Computed values

Q: What does DFT (PBE) give for hexagonal Ge2Pd6Si(10-10) in P-62m (5.8 Å thick film)?
A: The E_vac − EF is 4.6 eV.

Q: What does DFT (PBEsol) give for In2Ga3AlSb5As in Cm?
A: The ΔEf is -0.1 eV atom⁻¹.